GGA-PBE predicts that the monoclinic Pb₅S₄Te (110) surface (space group C2/m) (8.2 Å film) has a theoretical E_g of 1.15 eV.